Simulation summary

formula; symmetry; theory; result
TaPtB; Cmcm; r²SCAN; formation energy per atom -0.79 eV/atom
inverse spinel NiMn₂O₄; P4₁22; r²SCAN; computed minimum direct energy gap 0.99 eV